Simulation summary

Q: What does r²SCAN+D3(BJ) give for a nanosheet of TaHf3Se4Te4 (Cm) (thickness 1 layer)?
A: The formation energy is -1.0 eV/atom.

Q: What does DFT-PBEsol give for a phosphorus-for-germanium substitution (P_Ge) (site 3 of 7) in Ge7C (Pm) (substituted fraction x = 1/28)?
A: The substitution energy is -0.1 eV.

Task: estimate the hybrid DFT (HSE06) result for a tin-for-manganese substitution (Sn_Mn) (5-fold site) in Mn4N3 (I4/mmm) (substituted fraction x = 1/20).
Answer: net spin moment of the cell 1.569 μB and largest spin moment on one atom 3.887 μB

Task: estimate the DFT (r2SCAN) result for a neutral carbon vacancy (V_C) (site 4 of 5) in WZr3HfC5 (R3m) (30-atom supercell, elemental reference states).
Answer: formation energy -0.2 eV

Q: What does optB88-vdW give for a sheet of HfPt2Se3Te3 (Cm) (1 layer) (remark: doubtful)?
A: The electron affinity is 4.5 eV.

Q: What does WC give for Mo5B2As (I4/mcm)?
A: The density of states within about 0.4 eV of the Fermi level is 0.696 states/eV per atom.

Q: What does PET-OMAD-S (machine-learned potential) give for HfZr4N (P-1)?
A: The volume is 19 Å³/atom.

Q: What does PET-MAD-S 1.6 (machine-learned potential) give for the (100) SnInMg2Sr surface (I4mm) (thickness t = 9.3 Å)?
A: The surface energy is 0.8 J/m2.